Computed values

## CN2Ni in P63/mmc
r2SCAN meta-GGA results
calculated direct band gap: 1.97 eV

## AsTeTh in P4/nmm
DFT (PBE) results
magnetic moment per atom: 0.00 μB/atom